Calculated properties

Compound	Symmetry	Functional	Result
CuMn$_2$CrO$_6$	P1	r²SCAN+U	rms displacement of Cr along the a axis at 298 K 0.056 angstrom; b-axis RMS displacement of Cr at 298 K 0.057 angstrom; √⟨u_c²⟩ of Cr at 298 K 0.058 angstrom; rms displacement of O along the a axis at 298 K 0.069 angstrom; b-axis RMS displacement of O at 298 K 0.069 angstrom; √⟨u_c²⟩ of O at 298 K 0.071 angstrom
Sr2RhF7	P21/c	DFT-r2SCAN	rms displacement of F along the a axis at 298 K 0.119 angstrom; b-axis RMS displacement of F at 298 K 0.120 angstrom; √⟨u_c²⟩ of F at 298 K 0.119 angstrom
KSmF$_4$	Pnma	DFT-r2SCAN	rms displacement of K along the a axis at 298 K 0.100 angstrom; b-axis RMS displacement of K at 298 K 0.129 angstrom; √⟨u_c²⟩ of K at 298 K 0.106 angstrom; rms displacement of Sm along the a axis at 298 K 0.073 angstrom; b-axis RMS displacement of Sm at 298 K 0.066 angstrom; √⟨u_c²⟩ of Sm at 298 K 0.080 angstrom
BaCdAsF	P4/nmm	DFT-r2SCAN	√⟨u_c²⟩ of Ba at 298 K 0.108 angstrom; rms thermal displacement of Ba atoms normal to the c axis at 298 K 0.099 angstrom; √⟨u_c²⟩ of Cd at 298 K 0.122 angstrom; rms thermal displacement of Cd atoms normal to the c axis at 298 K 0.105 angstrom; √⟨u_c²⟩ of As at 298 K 0.105 angstrom; rms thermal displacement of As atoms normal to the c axis at 298 K 0.098 angstrom